Q: What does r²SCAN and r²SCAN+rVV10 give for MgCdSe2 [R3m]?
A: The optical dielectric constant is 5.21, the vibrational part of the static dielectric constant is 2.79, the optical index n is 2.28, the double refraction is 0.018, the reflectance R (hν < E_g) is 0.153 and the α_e is 15.2 Å³ per formula unit.

Task: estimate the DFT (r2SCAN) result for GaAsO4 [C2221].
Answer: enthalpy of formation -1.64 eV atom⁻¹
When GaAsO4 (P3121) is measured, the formation enthalpy is -240.6 kcal/mol (298 K).